Calculated properties

CH<sub>3</sub>CH<sub>2</sub>CH(a) → CH<sub>3</sub>CH<sub>2</sub>C(a) + H(a) on the Mo(321) facet | RPBE//rev-vdW-DF2 (remark: not checked against measurements) | energy change of the surface reaction, each species adsorbed on its own -0.67 eV
amorphous SiO2 with 4.1 OH per nm², reaction [C4H9O3P]H* + HfI4 → [C4H9O3P]HfI3* + HI at a full inhibitor layer of butylphosphonic acid (bound by BuPO3H2 + OH* → PC4H10O3* + H2O; 3.4 per nm²), 1.45 nm² cell | ωB97M-V//r2SCAN+rVV10 (remark: not checked against measurements; a chelated product may be lower; one patch of a glass that a learned potential made; the slab has a lower form) | adsorbed-product state energy with respect to the isolated reactants -2.16 eV | reaction energy to the fully separated products, referenced to the separated reactants -1.51 eV
surface-fluorinated monoclinic HfO<sub>2</sub>(-111) (F coverage: 18.3 atoms/nm²), ligand transfer F* + AlCl(CH3)2 → CH3* + AlFCl(CH3), which hands CH3 to a top Hf atom (originally bonded to 5 F and 3 O), 1.31 nm² supercell | r2SCAN+rVV10 (remark: not checked against measurements; other bonds change too; the starting site has a lower form; the surface is metastable, as it has a lower form) | energy of the separated products relative to the separated reactants 0.40 eV | energy of the adsorbed product state with respect to the separated reactants -1.12 eV | desorption energy of the gaseous reaction product 1.52 eV
the reaction CH3CH2CH2CH3* → CH3CH2CH2CH2* + H* on Si-terminated hexagonal MoSi2(10-11) | r2SCAN+rVV10//rev-vdW-DF2 (remark: not checked against measurements) | energy change of the surface reaction, each species adsorbed on its own -0.49 eV
Ni(CH<sub>3</sub>C(O)CHC(CH<sub>2</sub>)O)(acac)* → Ni(acac)* + CH<sub>3</sub>C(O)CHC(CH<sub>2</sub>)O* on the Ni/Si-terminated NiSi(111) surface, acac: acetylacetonate | RPBE//rev-vdW-DF2 (remark: this method puts whole depositions too far uphill; close to its periodic image, so may depend on the cell's size) | energy change of the surface reaction, each species adsorbed on its own -0.93 eV
the reaction Al(CH3)Cl2* → AlCl2* + CH3* on Ni(111) | optB88-vdW//rev-vdW-DF2 (remark: this method puts whole depositions too far uphill; a bond is so stretched that an adsorbate may be little more than its pieces) | energy change of the surface reaction, each species adsorbed on its own -0.03 eV
CCCHCO* fragmentation step giving CHCC* + CO* on an Co(0001) slab | optB88-vdW//rev-vdW-DF2 (remark: not checked against measurements) | energy change of the surface reaction, each species adsorbed on its own -0.30 eV
CH<sub>3</sub>CHCH<sub>2</sub>* dissociation to CH<sub>2</sub>CHCH<sub>2</sub>* + H* on CH<sub>3</sub>C/Rh(111) with 4.0 CH<sub>3</sub>C species/nm², supercell area of 1.01 nm² | optB88-vdW//rev-vdW-DF2 (remark: not checked against measurements) | energy change of the surface reaction, each species adsorbed on its own -0.38 eV
amorphous Al2O3 with 7.2 OH per nm², reaction MoCl5 → MoCl4* + Cl* at a full inhibitor layer of butylsilane (bound by SiH3(nBu) + H* → SiC4H11* + H2; 2.7 per nm²), 1.11 nm² cell | HSE06-D3(BJ)//r2SCAN+rVV10 (remark: not checked against measurements; one patch of a glass that a learned potential made; the slab has a lower form) | adsorbed-product state energy with respect to the isolated reactants -0.88 eV
bare Pt(111) surface, reaction [C4H9S]* + HfCl4 → Cl* + [C4H9S]HfCl3 at a full inhibitor layer of butanethiol (bound by BuSH → C4H9S* + ½ H2; 5.4 per nm²), less one molecule per cell,, surface cell area 1.67 nm² | rev-vdW-DF2//r2SCAN+rVV10 (remark: not checked against measurements) | reaction energy to the fully separated products, referenced to the separated reactants 0.94 eV
amorphous HfSiO4, reaction Si-O + H2 → Si-H + H-O of one molecule with one Si-O bond, at one 1.62 Å bond picked as typical, with the attacked Si bonded to 4 O, and the leaving O to 2 Si at an angle of 133° to the bond | PBE0-D3(BJ) on r2SCAN+rVV10 geometries (remark: the same calculation in r2SCAN+rVV10 missed its lab check on reaction energies; a learned potential made the glass; other bonds change too; the search is unsure in glasses with a metal) | overall reaction energy from the free gas molecule and guest-free glass to the product (negative if downhill) 1.22 eV
Pt(CO)* → Pt* + CO* on the Si-terminated PtSi(011) surface (b < a < c) | optB88-vdW//rev-vdW-DF2 (remark: this method puts whole depositions too far uphill) | energy change of the surface reaction, each species adsorbed on its own 1.40 eV
bare Ru(0001), reaction [C2H5O]* + HfCl4 → Cl* + [C2H5O]HfCl3* at a full inhibitor layer of ethanol (bound by EtOH → C2H5O* + ½ H2; 5.7 per nm²), less one molecule per cell,, 1.57 nm² cell | optB88-vdW//r2SCAN+rVV10 (remark: not checked against measurements; the separated products may be too high) | reaction energy to the fully separated products, referenced to the separated reactants -0.82 eV
reaction cyclo[CCHCH2CHCHCHCHCH]* → CHCHCHCHCHCH2CHC* on Al-terminated θ-CuAl2(001) | RPBE//rev-vdW-DF2 (remark: not checked against measurements) | energy change of the surface reaction, each species adsorbed on its own -0.33 eV
model native oxide of Cu: Cu<sub>2</sub>O(100), bridging OH coverage 5.6 per nm², reaction [C6H6N]* + HfCl4 → Cl* + [C6H6N]HfCl3 at a full inhibitor layer of aniline (bound by aniline + OH* → C6H6N* + H2O; 4.2 per nm²), surface cell area 1.43 nm² | HSE06-D3(BJ)//r2SCAN+rVV10 (remark: not checked against measurements; in the adsorbed product the ligand only bridges to the surface) | adsorbed-product state energy with respect to the isolated reactants 0.46 eV
conversion of Mo(NH)Br<sub>2</sub>* and H* to Mo(NH)Br* and HBr* on the mixed Mo–N termination of β-Mo<sub>2</sub>N(001) | rev-vdW-DF2 (remark: this method puts whole depositions too far uphill) | energy change of the surface reaction, each species adsorbed on its own 1.58 eV
wurtzite CoO(0001) with 5.7 bridging OH per nm² (a model of native cobalt oxide), reaction Ru(EtCp)2 → C14H17Ru* + H* (by C-H scission, and then H2O leaves to the gas; Ru(EtCp)2 = bis(ethylcyclopentadienyl)ruthenium) at a full inhibitor layer of aniline (bound by aniline + OH* → C6H6N* + H2O; 3.6 per nm²), less one molecule per cell,, surface cell area 1.40 nm² | rev-vdW-DF2//r2SCAN+rVV10 (remark: not checked against measurements; other bonds change too; the reference layer relaxed to a lower form; this method nearly closes the oxide's gap) | adsorbed-product state energy with respect to the isolated reactants 0.71 eV | reaction energy to the fully separated products, referenced to the separated reactants 1.73 eV
clean TiN(100), reaction MoO2Br2 → MoO2Br2* (between the inhibitors) at a full inhibitor layer of aniline (bound by aniline → C6H6N* + ½ H2; 4.5 per nm²), surface cell area 1.78 nm² | r2SCAN+rVV10 (remark: not checked against measurements) | adsorbed-product state energy with respect to the isolated reactants -2.66 eV
cyclo[CH(SiCl<sub>2</sub>)CHCHCHCH](ad) → C5H5(ad) + SiCl<sub>2</sub>(ad) reaction on the Si termination of TiSi(210) (unit cell with b < c < a) | rev-vdW-DF2 (remark: not checked against measurements) | energy change of the surface reaction, each species adsorbed on its own -0.32 eV
non-crystalline SiCN hydrogenated to 39 at.% H (cell formula Si<sub>36</sub>N<sub>22</sub>C<sub>28</sub>H<sub>54</sub>), reaction Si-C + H2O → Si-OH + H-C of one molecule with one Si-C bond, one site picked for a low product, d(Si–C) = 1.89 Å, CN(attacked Si) = 1 H + 1 N + 2 C, CN(leaving C) = 1 H + 3 Si, angles at C = 90°, 110° and 146° to this bond | PBE0-D3(BJ) on r2SCAN+rVV10 geometries (remark: the same calculation in r2SCAN+rVV10 missed its lab check on reaction energies; the glass is a bond-switching model) | overall reaction energy from the free gas molecule and guest-free glass to the product (negative if downhill) -2.03 eV
SiBrI* dissociation into SiBr* and I* on the Si-terminated C49-TiSi<sub>2</sub>(021) surface (a < c < b) | RPBE//rev-vdW-DF2 (remark: not checked against measurements) | energy change of the surface reaction, each species adsorbed on its own -0.98 eV
a-TiO<sub>2</sub> (4.1 OH/nm²), reaction O-H* + Ru(cymene)(chd) → O-Ru(chd)(cymene·H)* (Ru(cymene)(chd) = (1,3-cyclohexadiene)(p-cymene)ruthenium), surface cell area 1.46 nm² | rev-vdW-DF2//r2SCAN+rVV10 (remark: not checked against measurements; one patch of a glass that a learned potential made) | adsorbed-product state energy with respect to the isolated reactants -0.77 eV
CH<sub>3</sub>C(N)NC(CH<sub>2</sub>)CHO(a) → CH<sub>3</sub>C(N)NC(CH<sub>2</sub>)CO(a) + H(a) on the Cu(111) facet | rev-vdW-DF2 (remark: not checked against measurements) | energy change of the surface reaction, each species adsorbed on its own 0.51 eV
BPSG (Si<sub>28</sub>B<sub>6</sub>P<sub>4</sub>O<sub>75</sub> model, Si:B:P = 14:3:2), reaction Si-O + H2 → Si-H + H-O of one molecule with one Si-O bond, attack on Si bonded to 4 O, cleaving one typical 1.62 Å bond to O that bridges 2 Si at 143° | PBE0-D3(BJ) on r2SCAN+rVV10 geometries (remark: the same calculation in r2SCAN+rVV10 missed its lab check on reaction energies; the glass is a bond-switching model) | overall reaction energy from the free gas molecule and guest-free glass to the product (negative if downhill) 1.27 eV